Calculations on In substituting for Bi in RbBi2 (Fd-3m) (1 in 16) with r2SCAN meta-GGA (remark: doubtful: the k-mesh, or the interpolation on it, may be too coarse) yield an electronic DOS in a window of about ±0.4 eV centered on the Fermi energy of 0.309 states/eV per atom. With HSE06 hybrid DFT, we obtain for a (010)-oriented orthorhombic WRh5 surface (Amm2, no. 38) (thickness t = 6.8 Å) an electronic DOS in a window of about ±0.2 eV centered on the Fermi energy of 0.787 states/eV per atom.